DFT results

Q: What does r²SCAN with HSE06 band edges give for Ag-site Sr (Sr<sub>Ag</sub>) in silver zinc phosphate [P2<sub>1</sub>/c, monoclinic] (growth conditions giving the lowest defect formation energy)?
A: The formation energy with Fermi level in mid gap is 1.44 eV.

Q: What does r²SCAN give for the (201) Rh<sub>5</sub>Ga<sub>2</sub>As surface [Pbam, orthorhombic] (terminated by RhGa over Rh)?
A: The tensile surface stress averaged over directions is 3.1 N/m.